Calculated properties

Compound; Symmetry; System; Theory; Remark; Calculated smallest direct gap [eV]
Ga2AlSbAs2; Cm; -; evGW0@r2SCAN; -; 1.707
ZrPt2SSe5; P3m1; +1.5% uniaxial strain along [0001]; HISS+SOC; doubtful; 1.283
Ba4N2HI; R-3m; +1.5% uniaxial strain along [0001]; r²SCAN; -; 1.484
ordered Si0.5Ge0.5; Imm2; -0.8% biaxial strain in the (001) plane; evGW0@r2SCAN; -; 0.887